Simulation summary

r2SCAN gives a complex of O at the N position and Ga at the Al position (ON–GaAl) in wurtzite AlN (charge state -1, C1 symmetry, close to Cs) an average distance between the defect O atom and 3 neighboring Al atoms of 1.804 angstrom and a net spin magnetic moment of 0 μ_B. HSE06 at r²SCAN's lattice gives a complex of O at the As position and Be at the Al position (OAs–BeAl) in zinc-blende AlAs (F4̄3m) (defect charge 0, point group C3v) a mean bond length d_O–Al from the defect O to its 3 nearest Al atoms (64-atom host supercell, 1×1×1 k-mesh) of 1.927 angstrom and a mean bond length d_Be–As from the defect Be to its 3 nearest As atoms (64-atom host supercell, 1×1×1 k-mesh) of 2.213 angstrom.